At the LDA level, V2OF4 in C2/c shows a net magnetic moment μ of 0.57 μ_B/atom.
At the BEEF-vdW level, monoclinic Co2Ni2GeSi3 in Pm shows a density of states within about 0.4 eV of the Fermi energy of 0.355 states/eV per atom.
According to TASK, GdMnGe2O7 in Cmme has a largest local spin magnetic moment μ_spin of 6.754 Bohr magnetons.
At the PBEsol level, rhombohedral Sc2Co3Al in R-3m shows a density of states within about 0.4 eV of the Fermi energy of 1.262 states/eV per atom.
According to HSE06, a (001)-oriented monoclinic Hf2Ta3 surface in C2/m (14.5 Å film) has a WF of 3.33 eV.
According to r²SCAN, a (001)-oriented tetragonal IrCo4 surface in I4/mmm (8.5 Å film) has a WF of 4.19 eV.
According to HSE06+D3(BJ), a sheet of WMoS2Se2 in Pmc21 (2 layers) (remark: doubtful) has a conduction-band effective mass of 0.40 m_0.
At the r²SCAN level, a neutral Bi antisite on the Sn site in hexagonal Sc4SnBiN2 in P-6m2 (32-atom cell) shows an average nearest-neighbor outward relaxation at the defect site of 0.010 angstrom and a maximum host-atom displacement Δr_max of 0.023 angstrom.
At the vdW-DF-cx level, tetragonal ScRuGa5 in P4/mmm shows a density of states within about 0.4 eV of the Fermi energy of 0.367 states/eV per atom.
At the HSE12s level, a (110)-oriented tetragonal Fe5CoNi4 surface in P4/mmm (7.0 Å film) shows a density of states within about 0.2 eV of the Fermi energy of 0.206 states/eV per atom, a degree of spin polarisation around EF of 13.45 % and a largest local spin magnetic moment μ_spin of 3.501 Bohr magnetons.
At the PBEsol+D3(BJ) level, cubic PuGe3 in Pm-3m (remark: not the ground state) shows a density of states within about 0.2 eV of the Fermi energy of 1.598 states/eV per atom, a mean Fermi velocity ⟨vF⟩ of 2.103 10⁵ m/s, a degree of spin polarisation around EF of 61.56 % and a largest local spin magnetic moment μ_spin of 4.569 Bohr magnetons.
According to r²SCAN, MgCd3Se3Te in P3m1 has a conduction-band effective mass of 0.13 m_0.
At the r²SCAN level, orthorhombic ScGaAlP3 in C222 shows an enthalpy of mixing ΔH_mix from the C222 end members Ga2AlP3 and Sc2AlP3 of 45.69 meV per atom.
At the MS-PBEl level, a (11-20)-oriented rhombohedral SrAu2Cu surface in R-3m (11.1 Å film) shows a WF of 3.50 eV.
According to PET-OMat-S+D3(BJ) (machine-learned potential), a Bi-for-La substitution in rhombohedral La2SnI2 in R-3m (1 in 14) has a ΔE_sub of 1.83 eV.
At the r2SCAN+rVV10 level, a Sn-for-Sb substitution in double perovskite Ba2YSbO6 in Fm-3m (1 in 4) shows a computed largest Eg near the Fermi energy of 4.739 eV and a computed energy separation between the highest filled and lowest empty states of 0.000 eV.
According to PBEsol, cubic NbMnRuGa in F-43m has a density of states within about 0.4 eV of the Fermi energy of 0.833 states/eV per atom, a degree of spin polarisation around EF of -63.79 % and a largest local spin magnetic moment μ_spin of 0.942 Bohr magnetons.
According to PBEsol, a (110)-oriented tetragonal Sc4Ru3Si surface in P4/mmm (4.6 Å film) has a WF of 4.27 eV.
At the PBEsol level, a neutral Mg-on-Ag antisite in MgAgSn in F-43m (24-atom cell, from the pure elements) shows a defect formation enthalpy ΔHf of 0.67 eV.
At the HSE06 level, triclinic Al2Se2S in P1 shows a volume per atom of 24.3 Å³/atom.
According to EAM (force field), Co3Ni8 in C2/m has a volume per atom of 11.6 Å³/atom.
According to HSE06, tetragonal Tl2MnCl2Br4 in I4/mmm has a computed energy band gap of 0.98 eV.
According to PBEsol, Pt substituting for In in rock-salt InP in Fm-3m (1 in 16) has a density of states within about 0.4 eV of the Fermi energy of 0.446 states/eV per atom.
At the HSE06 level, a Mn-for-Cu substitution (site 2 of 2) in orthorhombic Rb2Cu2TiTe4 in C222 (1 in 8) (remark: doubtful: it includes the strain energy of another functional's geometry) shows a ΔE_sub of -0.04 eV.